{"formula": "cubic lithium sulfide", "case": "Cd incorporated on the Li sublattice, 1 in every 32 substituted", "xc": "r²SCAN", "M_tot per cell [Bohr magnetons]": 1, "largest on-site spin moment [Bohr magnetons]": 0.232}